Simulation summary

C20H17ClN2O4 (#1)
functional: GW (G0W0@r2SCAN)
theoretical Eg (direct): 5.652 eV

ZrSe2O6 (#164), under biaxial strain of +3% in the (0001) plane
functional: HSE06+D3
remark: doubtful: it relaxed to a cell whose proportions differ from the given one's by over 8%
theoretical Eg (direct): 5.424 eV
hole eff. mass (directional harmonic avg.): 1.682 m0
E_strain: 15.94 meV atom⁻¹
mean in-plane normal stress in the tension-positive convention: 5.116 GPa

ReSTe (F-43m)
functional: vdW-DF3-opt2
remark: doubtful: the gap is so narrow that the bands may be crossed or inverted
theoretical Eg (direct): 0.715 eV

MgSnSeTe (#186), fixed CdSnSeTe cell
functional: rev-vdW-DF2
theoretical Eg (direct): 1.146 eV

GaSF (P3m1)
functional: HSE06+D3
theoretical Eg (direct): 4.581 eV
hole eff. mass (directional harmonic avg.): 0.546 m0

Pb5S2SeTe2 (I4mm)
functional: HSE06
theoretical Eg (direct): 1.030 eV
median optical transition energy: 2.943 eV

MgCdZnPbS4 (#82)
functional: PBEsol
theoretical Eg (direct): 2.259 eV

ordered Ga0.625Al0.375Se0.625S0.375 (#156), at 3 GPa
functional: GLLB-SC
theoretical Eg (direct): 2.274 eV

beryllium selenide BeSe (#164)
functional: HSE06+D3
theoretical Eg (direct): 5.242 eV
hole eff. mass (directional harmonic avg.): 0.457 m0
experiment: BeSe (zincblende, F-43m): smallest direct gap = 5.5 eV (direct gap at zone centre)

Ca3SeO6 (#148)
functional: r2SCAN
theoretical Eg (direct): 3.796 eV

RbCaH3 (Pm-3m)
functional: evGW@r2SCAN
theoretical Eg (direct): 7.389 eV

AsSe (#14), at 6 GPa
functional: ωB97X
theoretical Eg (direct): 6.006 eV

cubic K2SnCl6 (#225), -2.25% strain along [110], no Poisson relaxation
functional: PBEsol+D3(BJ)
theoretical Eg (direct): 2.274 eV

MoSeTe, 2D slab
functional: LDA
theoretical Eg (direct): 1.250 eV

C16H12N8Te2 (#2)
functional: SCAN0
theoretical Eg (direct): 3.659 eV

ordered Cs2Cd0.5Zn0.5Ge (#12), +3% equibiaxial strain in (001), other strain components zero
functional: HSE06
theoretical Eg (direct): 0.730 eV

cadmium lead telluride Cd3PbTe4 (#215)
functional: WC
theoretical Eg (direct): 1.362 eV

cesium scandium telluride CsScTe2 (#40), fixed CsAlTe2 cell
functional: r2SCANh
theoretical Eg (direct): 2.200 eV

YAlGeO5 (#55), [100]–[001] shear strain: +3.38%
functional: r2SCAN
theoretical Eg (direct): 4.733 eV

As2SO2 (#5), under biaxial strain of +4.5% in the (001) plane
functional: HSE06+D3
theoretical Eg (direct): 3.839 eV
hole eff. mass (directional harmonic avg.): 1.175 m0
E_strain: 16.41 meV atom⁻¹
mean in-plane normal stress in the tension-positive convention: 2.683 GPa

lanthanum aluminum oxide LaAlO3 (#74), fixed LaVO3 cell
functional: r2SCAN
theoretical Eg (direct): 4.271 eV
experiment: unstrained LaAlO3 (perovskite, R-3c): band gap = 5.6 eV

Tl2SeCl4Br2 (#139)
functional: HSE03
theoretical Eg (direct): 3.025 eV

Pb2ZnGe2O7 (#113)
functional: optB88-vdW
theoretical Eg (direct): 2.404 eV

HfSn4S4Se6 (#156)
functional: HSE06+D3(BJ)
theoretical Eg (direct): 1.666 eV
median optical transition energy: 5.499 eV

lithium silver indium selenide LiAgIn2Se4 (#82)
functional: r2SCAN+D3(BJ)
theoretical Eg (direct): 1.322 eV

gold bismuth oxide AuBi3O6 (#10)
functional: HSE06
theoretical Eg (direct): 2.414 eV

C4F6 (#166), at 6 GPa
functional: r2SCANh
theoretical Eg (direct): 7.178 eV

strontium tungsten oxide Sr3WO6 (#12), under biaxial strain of -1% in the (010) plane
functional: HSE06
theoretical Eg (direct): 4.638 eV
hole eff. mass (directional harmonic avg.): 2.605 m0
E_strain: 2.286 meV atom⁻¹
mean in-plane normal stress in the tension-positive convention: -2.300 GPa

ordered Ga0.375Al0.625P0.875As0.125 (#160)
functional: BEEF-vdW
theoretical Eg (direct): 1.813 eV

Mg2CdZn2Se5 (I-4m2), +3.6% uniaxial strain along [100]
functional: HSE06
theoretical Eg (direct): 2.450 eV
E_strain: 5.556 meV atom⁻¹
stress along the uniaxial loading direction (positive for tension): 2.003 GPa

cesium indium zinc selenide CsInZnSe2 (#67)
functional: HSEsol+SOC
theoretical Eg (direct): 0.537 eV

K2SrPbSi2O7 (#143), fixed K2SrPbGe2O7 cell
functional: WC
theoretical Eg (direct): 3.292 eV